Calculated properties

compound & symmetry & method & result \\
\hline
Y2Ni3Ga6 & No. 189 & r2SCAN & imaginary dielectric function ε2 (interband only) at 0.5 eV 108; imaginary dielectric function ε2 (interband only) at 0.75 eV 100; imaginary dielectric function ε2 (interband only) at 1 eV 49; imaginary dielectric function ε2 (interband only) at 1.25 eV 29; imaginary dielectric function ε2 (interband only) at 1.5 eV 16; imaginary dielectric function ε2 (interband only) at 2 eV 11 \\
Zr8ZnC4 & No. 87 & r2SCAN & imaginary dielectric function ε2 (interband only) at 0.5 eV 55; imaginary dielectric function ε2 (interband only) at 0.75 eV 39; imaginary dielectric function ε2 (interband only) at 1 eV 35; imaginary dielectric function ε2 (interband only) at 1.25 eV 24; imaginary dielectric function ε2 (interband only) at 1.5 eV 17; imaginary dielectric function ε2 (interband only) at 2 eV 13 \\
Hf3C2P & No. 194 & r2SCAN & imaginary dielectric function ε2 (interband only) at 0.5 eV 8.7; imaginary dielectric function ε2 (interband only) at 0.75 eV 6.2; imaginary dielectric function ε2 (interband only) at 1 eV 6.1; imaginary dielectric function ε2 (interband only) at 1.25 eV 8.0; imaginary dielectric function ε2 (interband only) at 1.5 eV 14; imaginary dielectric function ε2 (interband only) at 2 eV 19 \\
NaPd3H2 & No. 65 & r2SCAN & imaginary dielectric function ε2 (interband only) at 0.5 eV 12; imaginary dielectric function ε2 (interband only) at 0.75 eV 15; imaginary dielectric function ε2 (interband only) at 1 eV 16; imaginary dielectric function ε2 (interband only) at 1.25 eV 17; imaginary dielectric function ε2 (interband only) at 1.5 eV 16; imaginary dielectric function ε2 (interband only) at 2 eV 14 \\
CaRhAuSi2 & No. 119 & r2SCAN & imaginary dielectric function ε2 (interband only) at 3 eV 7.8; imaginary dielectric function ε2 (interband only) at 5 eV 6.6 \\
AuTi3N2 & P63/mmc & r2SCAN & imaginary dielectric function ε2 (interband only) at 3 eV 8.4; imaginary dielectric function ε2 (interband only) at 5 eV 8.5 \\
Y3Pt2Ag & No. 65 & r2SCAN & imaginary dielectric function ε2 (interband only) at 3 eV 5.3; imaginary dielectric function ε2 (interband only) at 5 eV 11 \\
La3Pd2Ge3 & Cmcm & r2SCAN & imaginary dielectric function ε2 (interband only) at 0.5 eV 26; imaginary dielectric function ε2 (interband only) at 0.75 eV 37; imaginary dielectric function ε2 (interband only) at 1 eV 26; imaginary dielectric function ε2 (interband only) at 1.25 eV 19; imaginary dielectric function ε2 (interband only) at 1.5 eV 18; imaginary dielectric function ε2 (interband only) at 2 eV 15 \\
Y5SeS5 & No. 12 & r2SCAN & imaginary dielectric function ε2 (interband only) at 0.5 eV 8.6; imaginary dielectric function ε2 (interband only) at 0.75 eV 15; imaginary dielectric function ε2 (interband only) at 1 eV 10; imaginary dielectric function ε2 (interband only) at 1.25 eV 4.5; imaginary dielectric function ε2 (interband only) at 1.5 eV 2.9; imaginary dielectric function ε2 (interband only) at 2 eV 1.0 \\
CaPdGa2Al & No. 44 & r2SCAN & imaginary dielectric function ε2 (interband only) at 3 eV 11; imaginary dielectric function ε2 (interband only) at 5 eV 5.7 \\
NbCrGaC & No. 164 & r2SCAN & imaginary dielectric function ε2 (interband only) at 3 eV 18; imaginary dielectric function ε2 (interband only) at 5 eV 14 \\
Ra2ScReO6 & No. 225 & r2SCAN & imaginary dielectric function ε2 (interband only) at 0.5 eV 0.73; imaginary dielectric function ε2 (interband only) at 0.75 eV 0.07; imaginary dielectric function ε2 (interband only) at 1 eV 0.25; imaginary dielectric function ε2 (interband only) at 1.25 eV 10; imaginary dielectric function ε2 (interband only) at 1.5 eV 3.5; imaginary dielectric function ε2 (interband only) at 2 eV 0.03 \\
Mg3Ag4Al & No. 139 & r2SCAN & imaginary dielectric function ε2 (interband only) at 0.5 eV 75; imaginary dielectric function ε2 (interband only) at 0.75 eV 31; imaginary dielectric function ε2 (interband only) at 1 eV 16; imaginary dielectric function ε2 (interband only) at 1.25 eV 11; imaginary dielectric function ε2 (interband only) at 1.5 eV 8.2; imaginary dielectric function ε2 (interband only) at 2 eV 25 \\
Sc5Ni4Si6 & No. 71 & r2SCAN & imaginary dielectric function ε2 (interband only) at 3 eV 15; imaginary dielectric function ε2 (interband only) at 5 eV 8.7 \\
Ba3Cu2Zn & No. 123 & r2SCAN & imaginary dielectric function ε2 (interband only) at 3 eV 6.9; imaginary dielectric function ε2 (interband only) at 5 eV 4.3 \\
Zr2Cu2Si3 & No. 63 & r2SCAN & imaginary dielectric function ε2 (interband only) at 3 eV 18; imaginary dielectric function ε2 (interband only) at 5 eV 11 \\
Mg8Ir2In & C2/m & r2SCAN & imaginary dielectric function ε2 (interband only) at 0.5 eV 105; imaginary dielectric function ε2 (interband only) at 0.75 eV 62; imaginary dielectric function ε2 (interband only) at 1 eV 36; imaginary dielectric function ε2 (interband only) at 1.25 eV 35; imaginary dielectric function ε2 (interband only) at 1.5 eV 29; imaginary dielectric function ε2 (interband only) at 2 eV 17 \\
Sc2MgPt4Ga & No. 123 & r2SCAN & imaginary dielectric function ε2 (interband only) at 3 eV 8.6; imaginary dielectric function ε2 (interband only) at 5 eV 9.7 \\
La2Pd2GeBi & No. 187 & r2SCAN & imaginary dielectric function ε2 (interband only) at 3 eV 11; imaginary dielectric function ε2 (interband only) at 5 eV 7.8 \\
Th2CoC & No. 63 & r2SCAN & imaginary dielectric function ε2 (interband only) at 0.5 eV 47; imaginary dielectric function ε2 (interband only) at 0.75 eV 43; imaginary dielectric function ε2 (interband only) at 1 eV 37; imaginary dielectric function ε2 (interband only) at 1.25 eV 35; imaginary dielectric function ε2 (interband only) at 1.5 eV 30; imaginary dielectric function ε2 (interband only) at 2 eV 23 \\
PtZnSi & No. 62 & r2SCAN & imaginary dielectric function ε2 (interband only) at 0.5 eV 14; imaginary dielectric function ε2 (interband only) at 0.75 eV 19; imaginary dielectric function ε2 (interband only) at 1 eV 30; imaginary dielectric function ε2 (interband only) at 1.25 eV 41; imaginary dielectric function ε2 (interband only) at 1.5 eV 31; imaginary dielectric function ε2 (interband only) at 2 eV 21 \\
Ti2NbMo & No. 63 & r2SCAN & imaginary dielectric function ε2 (interband only) at 3 eV 18; imaginary dielectric function ε2 (interband only) at 5 eV 12 \\
Sr2Pt3GaGe4 & No. 115 & r2SCAN & imaginary dielectric function ε2 (interband only) at 3 eV 6.7; imaginary dielectric function ε2 (interband only) at 5 eV 8.3 \\
BaSrAs3 & No. 65 & r²SCAN+rVV10 & imaginary dielectric function ε2 (interband only) at 3 eV 11; imaginary dielectric function ε2 (interband only) at 5 eV 7.3 \\
MgNi4B & No. 191 & r2SCAN & imaginary dielectric function ε2 (interband only) at 3 eV 9.6; imaginary dielectric function ε2 (interband only) at 5 eV 6.1 \\
Ni3Bi2S2 & No. 166 & r2SCAN & imaginary dielectric function ε2 (interband only) at 3 eV 13; imaginary dielectric function ε2 (interband only) at 5 eV 6.2 \\
AuGeS & No. 31 & r2SCAN & imaginary dielectric function ε2 (interband only) at 3 eV 17; imaginary dielectric function ε2 (interband only) at 5 eV 6.8 \\
CeCo2Si2 & No. 139 & r2SCAN & imaginary dielectric function ε2 (interband only) at 0.5 eV 46; imaginary dielectric function ε2 (interband only) at 0.75 eV 33; imaginary dielectric function ε2 (interband only) at 1 eV 29; imaginary dielectric function ε2 (interband only) at 1.25 eV 25; imaginary dielectric function ε2 (interband only) at 1.5 eV 21; imaginary dielectric function ε2 (interband only) at 2 eV 17 \\
HfCoAs & No. 62 & r2SCAN & imaginary dielectric function ε2 (interband only) at 0.5 eV 28; imaginary dielectric function ε2 (interband only) at 0.75 eV 27; imaginary dielectric function ε2 (interband only) at 1 eV 36; imaginary dielectric function ε2 (interband only) at 1.25 eV 36; imaginary dielectric function ε2 (interband only) at 1.5 eV 29; imaginary dielectric function ε2 (interband only) at 2 eV 21 \\
RhAu2Zn2 & No. 65 & r2SCAN & imaginary dielectric function ε2 (interband only) at 3 eV 9.2; imaginary dielectric function ε2 (interband only) at 5 eV 6.7 \\
SrPdGa4 & No. 51 & r2SCAN & imaginary dielectric function ε2 (interband only) at 3 eV 14; imaginary dielectric function ε2 (interband only) at 5 eV 5.8 \\
ZnCo4Se8 & No. 216 & r2SCAN & imaginary dielectric function ε2 (interband only) at 3 eV 9.1; imaginary dielectric function ε2 (interband only) at 5 eV 5.3 \\